First-principles data

Formula  System  Functional  Remark  Energy of the transition state relative to the neutral dangling bond alone and HF in the gas [eV]
threefold-coordinated Ge with a dangling bond, bonded to two Ge and one Si, near the interface of SiO$_{2}$ on strain-relaxed Si$_{0.25}$Ge$_{0.75}$(001)  0.5 Å into the Si0.25Ge0.75 from interface 2, total charge 0, reaction: Ge• + HF → Ge-F + H  RPBE  one path at one site in one model; a route with other bond changes is lower; not checked against measurements  1.92
gallium dangling bond back-bonded to three nitrogen atoms near the interface of SiO$_{2}$ on polar Al$_{0.25}$Ga$_{0.75}$N faces  0.6 Å into the Al0.25Ga0.75N from interface 1, the metal face, (0001), of Al0.25Ga0.75N against SiO2, total charge 0, reaction: among the atoms of Ga• + HF, a step that breaks F-H and forms Al-F and O-H  HISS  one path at one site in one model; a more direct path may be much lower; an end point may not be fully relaxed; more than one step, with one saddle converged; no saddle lies above both ends; not checked against measurements  -0.49
silicon dangling bond back-bonded to three nitrogen atoms near the interface of Si$_{3}$N$_{4}$ on polar GaN faces  1.0 Å into the amorphous Si3N4 from interface 2, the N face, (000-1), of GaN against Si3N4, total charge 0, reaction: Si• + HF → Si-F + H  r2SCAN+rVV10  one path at one site in one model; the released atom ends up bonded, not free; the top is that of the reactants' approach, before the bond breaks; not checked against measurements  -0.24